Computed values

Q: What does r2SCAN meta-GGA give for vacancy-mediated Zn diffusion in osmium (P6$_3$/mmc) (replacing osmium, with an osmium-site vacancy as its partner)?
A: The Q$_{Bader}$(Zn), lowest-energy state is 0.46 e, the magnetic moment of Zn in the lowest-energy state is 0 Bohr magnetons, the defect relaxation volume in the ground state is -4.0 Å³ and the minimum Zn-Os distance in the ground state is 2.66 Å.

Task: estimate the r2SCAN meta-GGA result for interstitial Zn in amorphous Ti$_{42}$Si$_8$N$_{50}$ (relaxed from the largest voids, site-averaged) (remark: a learned potential made the glass).
Answer: q$_{Bader}$(Zn) at the energy minimum 0.52 e, Bader volume of Zn at its equilibrium site 14.0 Å³, μ(Zn) at the equilibrium site 0 Bohr magnetons and d$_{min}$(Zn–X) at rest, X = any neighbouring atom 2.07 Å

Q: What does r2SCAN meta-GGA give for Ti on In's site next to Zn on In's site in bixbyite In2O3 (Ia-3) (charge 0, on the In site with 6 O at 2.18 Å and the In site with 6 O at 2.13 to 2.23 Å, atom: Zn with 5 O at 2.01 to 2.50 Å, part of the defect)?
A: The Zn Bader charge q (ground state) is 1.34 e.

Task: estimate the r2SCAN meta-GGA result for Sc on Zn's site in zinc-blende ZnS (F-43m) (charge +1, atom: Zn with 4 S at 2.31 to 2.38 Å, 3.9 Å from the defect).
Answer: Zn Bader charge q (ground state) 0.94 e and change in Zn Bader charge relative to the perfect crystal 0.00 e

Task: estimate the r2SCAN on r2SCAN+rVV10 geometries result for a Zn atom (bonded to 2 C, and to N of the surface) of intact adsorbed ZnMe2 on clean TiN(100) (surface coverage 0.86 nm⁻²).
Answer: ground-state QTAIM charge of Zn 0.78 e, Bader charge of Zn with the core hole (hole charge included) 1.06 e and gain in QTAIM electron population of the adsorbate due to the core hole (exaggerates the charge transfer) 0.66

Q: What does r2SCAN on r2SCAN+rVV10 geometries give for a surface Zn atom (bonded to 5 O, and to Cl of the adsorbate; 0.9 Å below the adsorbate-free surface's top heavy atom) beside intact adsorbed AlCl3 on (0001)-oriented wurtzite-phase ZnO, surface-hydroxylated to 5.6 bridging OH groups/nm² (surface coverage 0.92 nm⁻²) (remark: the slab has an unscreened polarization field; partly dissociated, with a bond stretched by over 18%; at best metastable, as a reacted form is lower; a bond of the surface opens)?
A: The ground-state QTAIM charge of Zn is 1.35 e and the Bader charge of Zn with the core hole (hole charge included) is 1.91 e.